Computed values

HSE06 gives half-Heusler TiNiSi a computed lowest direct bandgap of 1.782 eV.